{"formula": "Pt4CoNi", "sg": "P4/nmm", "xc": "PET-OMat-S (machine-learned potential)", "E_form [eV atom⁻¹]": -0.09}
{"formula": "Nb4Cr2IrRh", "sg": "P4/mmm, tetragonal", "case": "superlattice, 2/2 stacking", "xc": "r²SCAN", "density of states within about 0.4 eV of the Fermi energy [states/eV per atom]": 0.735}
{"formula": "ZnCdSe2", "sg": "R3m", "case": "1 + 1 superlattice", "xc": "PBEsol", "incompressibility [GPa]": 57}
{"formula": "TaVSi4", "sg": "P4/mmm, tetragonal", "case": "superlattice, 1/1 stacking", "xc": "MACE-MPA-0 (machine-learned potential)", "incompressibility [GPa]": 203}
{"formula": "ZrAuGa", "sg": "P63/mmc, hexagonal", "xc": "PBEsol", "C33 [GPa]": 156.6, "C44 [GPa]": 55.11, "Poisson's ratio from the Hill-averaged bulk and shear moduli": 0.305, "speed of sound (longitudinal, polycrystalline) [km s⁻¹]": 4.476, "transverse acoustic velocity vT in polycrystalline form [km s⁻¹]": 2.369, "Debye temperature from elastic constants [K]": 302.5}
{"formula": "MnSeTe", "case": "atomically thin sheet, bilayer, parallel stacking, Se over Mn", "xc": "LDA", "density of states within about 0.2 eV of the Fermi energy [states/eV per atom]": 0.651, "spin polarisation in the vicinity of the Fermi level [%]": -8.94, "largest atomic spin magnetic moment [μB]": 2.877}
{"formula": "zinc-blende GaBi", "xc": "HSEsol", "calculated E_gap [eV]": 0.00}
{"formula": "ordered Mg0.5Zn0.5O", "sg": "P3m1, trigonal", "case": "superlattice, 1/1 stacking", "xc": "PBEsol", "incompressibility [GPa]": 131}
{"formula": "FePtNi2", "sg": "I-4m2", "xc": "OFR2", "remark": "doubtful: it includes the strain energy of another functional's geometry", "E_form [eV atom⁻¹]": -0.15}
{"formula": "CrHfN2", "sg": "I41/amd, tetragonal", "xc": "PBEsol", "density of states within about 0.4 eV of the Fermi energy [states/eV per atom]": 0.324, "spin polarisation in the vicinity of the Fermi level [%]": -3.62, "largest atomic spin magnetic moment [μB]": 2.508, "E_MCA (positive: easy axis, negative: easy plane) [meV atom⁻¹]": -0.022, "volumetric magnetocrystalline anisotropy Kmc (positive for easy axis, negative for easy plane) [MJ/m³]": -0.354, "orbital contribution to the magnetic moment of the most magnetic element [μB]": -0.016}
{"formula": "CaPdAlSi", "sg": "R3m, rhombohedral", "xc": "PET-OMat-S (machine-learned potential)", "E_form [eV atom⁻¹]": -0.58}
{"formula": "BeCd2SSe2", "sg": "Imm2", "xc": "r²SCAN", "calculated E_gap [eV]": 1.55}
{"formula": "TaSe2", "case": "atomically thin sheet, bilayer, one layer rotated by 180°, Se directly above Se", "xc": "HSEsol", "vacuum work function [eV]": 4.82}
{"formula": "InGaSSe2", "case": "sheet", "xc": "r2SCAN-L", "calculated lowest direct band-gap energy E_dir [eV]": 0.787}
{"formula": "ordered MgS0.5Te0.5", "sg": "I-42d, tetragonal", "xc": "PET-MAD-S 1.6 (machine-learned potential)", "E_form [eV atom⁻¹]": -1.35}
{"formula": "V2Ru3Ir3", "sg": "R-3m, rhombohedral", "case": "superlattice, 1/1 stacking", "xc": "MACE-MPA-0 (machine-learned potential)", "incompressibility [GPa]": 308}